First-principles data

* Pb2ZrHfO6 [Pmm2]: PBE me* 0.35 mₑ
* ordered K0.5Na0.5F [R-3m]: PBE mean atomic volume 16.2 Å^3/atom
* TaVS2 [R-3m]: PBE average DOS within approximately ±0.2 eV of the Fermi level 1.024 states/eV per atom, mean carrier speed at the Fermi energy 3.299 10⁵ m/s, degree of spin polarisation around EF 1.58 %, largest local magnetic moment (spin contribution) 0.445 Bohr magnetons
* Y2Sc5InN8 [Cmmm], +2.25% shear strain between [010] and [001]: r2SCAN strain energy per atom 2.889 meV/atom, τ 3.294 GPa
* Cr2S3 [R-3]: PBEsol largest local magnetic moment (spin contribution) 2.356 Bohr magnetons [experiment: ordered moment 1.82 μB (β, for Cr, 4.2 K, Cr III site)]
* InP, +1% biaxial strain in the (001) plane: rev-vdW-DF2 lowest optical phonon frequency at Γ (imaginary shown as negative) 283.9 cm^-1
* GaNbTe4 [P2/m]: LDA (remark: doubtful: it includes the strain energy of another functional's geometry) formation enthalpy -0.23 eV atom⁻¹
* BaCaTi2O6 [Amm2]: PBE calculated Eg^dir 2.773 eV
* MnFeCo3Pd3 [R-3m]: PBEsol net magnetization 1.58 μB per atom
* Lu2RhCoC2 [Pmmm], +1.5% biaxial strain in the (100) plane, other dimensions held: PBEsol calculated bandgap 0.00 eV
* TaSiC2 [P63mc]: WC average DOS within approximately ±0.2 eV of the Fermi level 0.342 states/eV per atom
* ordered InP0.5As0.5 [P3m1]: PET-OMAD-S (machine-learned potential) mean atomic volume 26.8 Å^3/atom
* beta-Ti: PBE (remark: doubtful: the cell is unstable against strain in DFT) single-crystal elastic constant C11 93.19 GPa, single-crystal elastic constant C12 113.7 GPa, single-crystal elastic constant C44 41.79 GPa
* BeCu2 [Fd-3m]: PET-OMat-S (machine-learned potential) (remark: without LO-TO splitting) maximum zone-center phonon frequency (no LO-TO splitting) 431 cm^-1
* fluorite-type CoSi2 [Fm-3m], +1.6% biaxial strain in the (001) plane: PBEsol calculated density 5.029 g/cm^3, mean NN distance 2.312 Å, minimum distance from Co to its nearest neighbors 2.312 Å, first-shell Co bond distance (max.) 2.312 Å, lattice strain Δd/d0 of the (001) planes -1.797 % [experiment: unstrained CoSi2 (C1, Fm-3m): density 4.98 g/cm³]
* SnZrO3 [P4mm]: rVV10 me* 0.35 mₑ
* MnVC2 [P-6m2]: PBE average DOS within approximately ±0.2 eV of the Fermi level 0.347 states/eV per atom
* NbWS2Se2, sheet, +1.5% biaxial strain in its plane: PBEsol (remark: doubtful) workfunction 5.84 eV
* ordered HgSe0.5Te0.5 [R-3m]: vdW-DF formation enthalpy -0.12 eV atom⁻¹
* Hf2CoCu [P4/mmm]: AM05 average DOS within approximately ±0.2 eV of the Fermi level 0.818 states/eV per atom, mean carrier speed at the Fermi energy 3.887 10⁵ m/s
* ordered ZrSe1.5S0.5, sheet, -3% biaxial strain in its plane: PBEsol strain energy per atom 20.10 meV/atom, mean normal membrane stress (tension positive) -2.750 N/m
* YSc3InN5 [R3m], +3.6% biaxial strain in the (0001) plane: PBEsol mean atomic volume 12.7 Å^3/atom
* TiN, +2.25% biaxial strain in the (001) plane, other dimensions held: MEAM (force field) (remark: without LO-TO splitting) maximum zone-center phonon frequency (no LO-TO splitting) 488 cm^-1
* ordered In0.5Ga0.5Sb [C222]: PET-OMat-S (machine-learned potential) formation enthalpy 0.02 eV atom⁻¹